DFT results

Mn8SeTe7 (P3m1, No. 156) by PBEsol (remark: not the ground state) → average DOS within approximately ±0.4 eV of the Fermi level 0.789 states/eV per atom, spin polarization near the Fermi level -75.44 %, largest local magnetic moment (spin contribution) 4.432 μB
Au7V (Fm-3m, No. 225) by r²SCAN → V/N 17.4 Å³/atom
BCoLuN (P4/nmm, No. 129) by MS1 → V/N 10.7 Å³/atom
Ge2As2Te5 (P-3m1), -1.6% biaxial strain in the (10-10) plane by rVV10 (remark: without LO-TO splitting) → highest Γ-point phonon frequency 178 cm^-1
Ba2PbSe4Sr (P2/m, No. 10), +0.75% (001) biaxial strain by LDA → V/N 31.6 Å³/atom
HfGeO4 (Cmmm) by PBEsol (remark: without LO-TO splitting) → highest Γ-point phonon frequency 800 cm^-1
MgCd2ZnSe4 (P3m1) by HSE06 → calculated minimum vertical band gap 1.905 eV
Ca2GeP4Sn (I-4, No. 82) by HSE06 → E_form -0.57 eV per atom
scheelite-type bismuth orthoarsenate by HSE06 (remark: without LO-TO splitting) → highest Γ-point phonon frequency 829 cm^-1
BaPtSrZn (R3m, No. 160) by SevenNet-l3i5 (machine-learned potential) → arithmetic mean of the Voigt and Reuss shear moduli 4.47 GPa, Hill-averaged Young's modulus 12.01 GPa, elastic tensor component C11 50.85 GPa, elastic tensor component C12 31.61 GPa, elastic tensor component C13 1.98 GPa, elastic tensor component C33 5.95 GPa
HfSSc (P4/nmm, No. 129) by LDA (remark: doubtful: it includes the strain energy of another functional's geometry) → E_form -1.29 eV per atom
CsSiTe3 (P-1, No. 2) by r²SCAN (remark: doubtful) → directionally averaged hole effective mass (harmonic mean) 0.999 mₑ